Simulation summary

Within HSE03, intermetallic Ti3CuZn2(110) (P4/mmm, No. 123) (slab thickness = 7.8 Å) (remark: doubtful: it includes the strain energy of another functional's geometry) is found to have a surface energy σ of 1.84 J m-2.